Calculated properties

KLaSiCO6 in Pmn21 / DFT-PBEsol (remark: doubtful: the cell and its end members may not have kept one structure) / mixing enthalpy with respect to Pmn21 KLaC₂O₆ and Pmn21 KLaSi₂O₆ 10.04 meV atom⁻¹